1. Zr at the Σ7 (0001) twist grain boundary in hcp Ru, one solute atom per 1.33 nm²: RPBE (remark: the same calculation in r2SCAN missed its lab check) solute binding energy at the most stable site relative to a substitutional site in bulk Ru, negative if bound -0.58 eV